Computed values

[PET-OMat-S (machine-learned potential)] hexagonal Pt2B [P63/mmc, no. 194]: energy relative to the Pnnm structure = 68.03 meV/atom